Calculated properties

HSE06 on r2SCAN geometries run on InGaZnO4 (amorphous, quench rate = 3 K/ps), In atom (neighbours O at 2.01, 2.03 and 2.16 Å; H at 1.84 Å; nearest metal Zn at 3.27 Å; 1.84 Å from the defect) at an O vacancy holding two H (charge +2; as one H on metal and a hydroxyl; the missing O was bonded to 2 In and 1 Zn; nearest metals In at 2.1 Å, Zn at 2.1 Å, In at 2.2 Å, Ga at 2.9 Å and Zn at 3.4 Å) (remark: such values missed their lab check, which had only other elements; a learned potential made the glass) finished: quadrupole coupling C_Q of ¹¹⁵In = -267 MHz, field-gradient asymmetry η = 0.89